Task: estimate the r²SCAN+D3(BJ)-ATM result for a GeTaV(010) slab (Pnma) (slab thickness = 6.8 Å).
Answer: workfunction 4.22 eV

Q: What does GGA-PBEsol give for the (010) surface of Ca3Cu4Si2 (C2/m) (6.0 Å film)?
A: The workfunction is 3.64 eV.

Task: estimate the vdW-DF result for the (001) surface of BaAsF (Cmcm) (4.3 Å film).
Answer: workfunction 3.16 eV

Task: estimate the HSE06 hybrid DFT result for a CrNbTe5(001) slab (P2_1/m) (slab thickness = 20.1 Å).
Answer: workfunction 4.57 eV

Task: estimate the r2SCAN meta-GGA result for the (110) surface of Ti2VFe (P4/mmm) (8.3 Å film).
Answer: workfunction 4.19 eV

Task: estimate the HSE06 hybrid DFT result for a thin (001)-oriented layer of Bi4Sc5Se (approximately 15 Å thick, indexed in the ordered unit cell, with In on the outermost Bi sites).
Answer: workfunction 4.64 eV

Task: estimate the r2SCAN meta-GGA result for a Se2Y3(11-20) slab (R-3m) (slab thickness = 5.8 Å).
Answer: workfunction 2.82 eV

Q: What does r²SCAN+SOC give for a Hf2PtSi2(100) slab (P4/mbm) (slab thickness = 9.5 Å)?
A: The workfunction is 3.64 eV.

Q: What does HISS give for the (11-20) surface of Pt2NiAg (R-3m) (6.8 Å film) (remark: doubtful: the run may have ended in a false, metastable or unconverged electronic or spin state)?
A: The workfunction is 4.40 eV.

Q: What does r²SCAN+rVV10 give for the (100) surface of SrMg2Zn2 (I4/mmm) (11.0 Å film)?
A: The workfunction is 3.38 eV.

Q: What does HSE06 hybrid DFT give for the (110) surface of Zr (Fm-3m) (14.2 Å film)?
A: The workfunction is 3.15 eV.
Measurements on Zr (P63/mmc) find a work function of 3.9 eV (thermionic emission).

Q: What does r2SCAN meta-GGA give for an Al2LuNi(001) slab (Cmcm) (slab thickness = 6.8 Å)?
A: The workfunction is 4.01 eV.

Task: estimate the DFT-LDA result for a CScSnZr(11-20) slab (P-6m2) (slab thickness = 5.0 Å).
Answer: workfunction 3.57 eV

Task: estimate the OFR2 result for an ε-Au3In(001) slab (slab thickness = 15.4 Å).
Answer: workfunction 4.60 eV

Task: estimate the DFT-LDA result for the (110) surface of Ni3B (I-4) (11.8 Å film).
Answer: workfunction 5.22 eV

Task: estimate the r2SCAN meta-GGA result for the (110) surface of Co8Si (I4/mmm) (10.4 Å film).
Answer: workfunction 4.38 eV